Simulation summary

PBEsol predicts that the band of the Hf-O stretch of OH bonded to Hf (mixed with the bend of OH bonded to Hf; one mode per cell) at the reacting site after the step Hf-O-H* + SiMe3(NMe2) → Hf-O-SiMe3* + HNMe2 (earlier: HfCl4 binds at O-H and loses Cl as HCl, then H2O replaces the grafted group's Cl with OH, releasing HCl (three times)) on low-cristobalite SiO₂(101) (single-silanol coverage: 4.9 nm⁻²) (slab model with a cell area of 1.6 nm²) (remark: such values missed their lab check in r2SCAN+rVV10; another conformer than in r2SCAN+rVV10; the product may have lower forms) has a ν̃_harm of 619 1/cm.